* tetragonal Cs<sub>3</sub>BeI<sub>5</sub> (I4/mcm): DFT-HSE06 formation enthalpy -1.4 eV per atom